First-principles data

Task: estimate the WC result for monoclinic SnHg5S3TeSe2 in Cm (remark: doubtful: it includes the strain energy of another functional's geometry).
Answer: energy of formation -0.26 eV per atom

Task: estimate the hybrid DFT (HSE06) result for tetragonal Fe2AgAl3 in P4/mmm.
Answer: energy of formation 0.07 eV per atom